Simulation summary

MgPbSSe (R3m) | DFT (PBE) | single-crystal elastic constant C13 39.52 GPa | single-crystal elastic constant C33 95.87 GPa | single-crystal elastic constant C44 35.71 GPa
Ag₃Mg₅ (Amm2) | DFT (PBEsol) | calculated density 4.891 g/cm^3 | avg. NN distance rNN 2.816 Å | length of lattice vector a 3.480 Å | cell length b 6.655 Å | c lattice constant 13.05 Å | mean distance between the magnesium site and the 12 closest atoms 3.063 Å
KLaHfTiO₆ (F4̄3m), at 12 GPa | r2SCAN+rVV10 (remark: doubtful) | average electron effective mass 0.62 m_0
SrAgAs (P63/mmc), +2.4% uniaxial strain along [1-100], other dimensions held | DFT-LDA | E_strained − E_unstrained 5.333 meV per atom | σ_uniaxial (tensile > 0) 3.278 GPa
YSc₄N₅ (I4/m) | r2SCAN meta-GGA | lowest ω_opt(Γ) (< 0 if imaginary) 202.1 cm⁻¹
YSc2AlN4 (I-4m2), +1.5% uniaxial strain along [100] | SevenNet-0+D3(BJ) (machine-learned potential) | E_strained − E_unstrained 2.138 meV per atom | σ_uniaxial (tensile > 0) 3.881 GPa
TaNbRh6 (P4/mmm) | PET-OMat-S (machine-learned potential) | volume 15 Å^3/atom
Sc₂In₃AlN₆ (Fmmm), +1.5% shear strain between [010] and [001] | SevenNet-l3i5 (machine-learned potential) | E_strained − E_unstrained 0.831 meV per atom | τ 1.490 GPa
CoNiF₄ (Cmmm), +1.2% biaxial strain in the (001) plane | LDA+U (remark: doubtful: the cell isn't fully relaxed) | highest spin magnetic moment among all atomic sites 2.693 μB | E_strained − E_unstrained -2.080 meV per atom | average in-plane stress (σxx + σyy)/2 (tensile > 0) 1.110 GPa
Hf₂TiSe₆ (Immm) | DFT (PBE) | near-Fermi-level density of states (DOS, window half-width ≈ 0.2 eV) 0.541 states/eV per atom | spin polarisation of the electronic states near the Fermi level 63.07 % | highest spin magnetic moment among all atomic sites 0.571 μB
EuCu₅In (R3̄m) | PBE+U | E_f -0.1 eV per atom
RbYCdN₂ (P222) | DFT (PBEsol) | longest Cd–X distance (X = first-shell neighbor) 2.370 Å
AuCu₂I₃ (P3m1), +2.4% uniaxial strain along [11-20], other dimensions held | GLLB-SC | harmonic average of the effective mass of holes over crystal directions 0.437 m_0
hexagonal WC (P-6m2) | WC | near-Fermi-level density of states (DOS, window half-width ≈ 0.2 eV) 0.148 states/eV per atom
Al₆N₅Sb (P3m1) | DFT (PBEsol) | volume 13 Å^3/atom
SrAl2TiO6 (R32) | DFT (PBEsol) (remark: doubtful) | average electron effective mass 1.50 m_0
Cd₃S₂Se (R3) | DFT (PBEsol) | harmonic average of the effective mass of holes over crystal directions 0.257 m_0
Li₂GaAlO₄ (C2/m), +2% biaxial strain in the (001) plane | r2SCAN meta-GGA | E_strained − E_unstrained 5.788 meV per atom | average in-plane stress (σxx + σyy)/2 (tensile > 0) 5.386 GPa
tetragonal LaOF (P4/nmm) | PW91 | average electron effective mass 1.22 m_0
SnGe₇ (R3m), +1.5% biaxial strain in the (0001) plane | DFT (PBEsol) | near-Fermi-level density of states (DOS, window half-width ≈ 0.2 eV) 0.056 states/eV per atom | E_strained − E_unstrained 4.375 meV per atom | average in-plane stress (σxx + σyy)/2 (tensile > 0) 2.015 GPa
Zr₃VN₄ (Pm3̄m), +1% biaxial strain in the (001) plane | RPBE | near-Fermi-level density of states (DOS, window half-width ≈ 0.4 eV) 0.258 states/eV per atom | highest spin magnetic moment among all atomic sites 1.978 μB
CoPt₄Pd₃Si₈ (Pm), +3.6% uniaxial strain along [100] | r2SCAN meta-GGA | calculated Eg 0.0 eV
rock-salt TiN (Fm3̄m), -0.75% biaxial strain in the (001) plane | r2SCAN+rVV10 | calculated Eg 0.0 eV [measured: unstrained TiN (rock-salt (B1), Fm-3m): band gap 0 eV (a metal, no gap)]
Y₄PTe₃ (Pm3̄m) | DFT (PBE) | volume 28 Å^3/atom